DFT results

r2SCAN+U run on KMnPO3F3 [P21/c] finished: isochoric specific heat at 298 K = 0.721 J/(g K)
r²SCAN run on MnMg2LaN4 [Pmn21] finished: isochoric specific heat at 298 K = 0.500 J/(g K)
r²SCAN run on cadmium sulfate [Cmcm] finished: isochoric specific heat at 298 K = 0.480 J/(g K)
r2SCAN+U run on VMgF4 [Cmmm] finished: isochoric specific heat at 298 K = 0.812 J/(g K)
r²SCAN run on HfO2 [Pca21] finished: isochoric specific heat at 298 K = 0.268 J/(g K)
r²SCAN run on Cu2SrO2 [I41/amd] finished: isochoric specific heat at 298 K = 0.431 J/(g K)
r²SCAN run on Dy2Na2B2TeO10 [P21/c] finished: isochoric specific heat at 298 K = 0.437 J/(g K)
r²SCAN run on PN2H [P212121] finished: isochoric specific heat at 298 K = 0.775 J/(g K)
r²SCAN run on VMg2N3 [Cmc21] finished: isochoric specific heat at 298 K = 0.732 J/(g K)
r2SCAN+U run on Hf2CrBa3O9 [C2/m] finished: isochoric specific heat at 298 K = 0.318 J/(g K)
r²SCAN run on HgCu2SiSe2S2 [Fmm2] finished: isochoric specific heat at 298 K = 0.316 J/(g K)
r²SCAN run on V3LaO9 [P21/m] finished: isochoric specific heat at 298 K = 0.539 J/(g K)
r²SCAN run on V3CuO8 [P-1] finished: isochoric specific heat at 298 K = 0.638 J/(g K)
r2SCAN+U run on BaYFeO4 [Pnma] finished: isochoric specific heat at 298 K = 0.417 J/(g K)
r²SCAN run on Ca4Si2O7F2 [P21/c] finished: isochoric specific heat at 298 K = 0.756 J/(g K)
r2SCAN+rVV10 run on MnAs2S4 [C2/m] finished: isochoric specific heat at 298 K = 0.483 J/(g K)
r2SCAN+rVV10 run on Au2K3RbAs2 [Pm] finished: isochoric specific heat at 298 K = 0.261 J/(g K)
r2SCAN+rVV10 run on chalcopyrite silver gallium selenide finished: isochoric specific heat at 298 K = 0.283 J/(g K)
r2SCAN+U run on TiCoF6 [R-3] finished: isochoric specific heat at 298 K = 0.743 J/(g K)
r2SCAN+rVV10 run on CeLa3Na4S8 [R-3m] finished: isochoric specific heat at 298 K = 0.415 J/(g K)
r²SCAN run on MgCu2SiSe4 [I-42m] finished: isochoric specific heat at 298 K = 0.372 J/(g K)
r²SCAN run on Sc2ZnGeO6 [R3] finished: isochoric specific heat at 298 K = 0.580 J/(g K)
r²SCAN run on RhSO4F [P-1] finished: isochoric specific heat at 298 K = 0.522 J/(g K)
r²SCAN run on Rb2Hf3OF12 [R-3m] finished: isochoric specific heat at 298 K = 0.397 J/(g K)
r2SCAN+U run on betaI-lithium cobalt silicate finished: isochoric specific heat at 298 K = 0.823 J/(g K)
r²SCAN run on CrMg2CaN4 [Pmn21] finished: isochoric specific heat at 298 K = 0.721 J/(g K)
r²SCAN run on lithium platinate [C2/m] finished: isochoric specific heat at 298 K = 0.443 J/(g K)
r²SCAN run on Li2SeO4·H2O [P21] finished: isochoric specific heat at 298 K = 0.907 J/(g K)
r2SCAN+U run on BaCo3P4O14 [P21/c] finished: isochoric specific heat at 298 K = 0.550 J/(g K)
r²SCAN run on monoclinic barium carbonate [P21/m] finished: isochoric specific heat at 298 K = 0.420 J/(g K)
r2SCAN+rVV10 run on RhSbS4 [C2/m] finished: isochoric specific heat at 298 K = 0.375 J/(g K)
r2SCAN+rVV10 run on AgMg2AlSe4 [I-42m] finished: isochoric specific heat at 298 K = 0.367 J/(g K)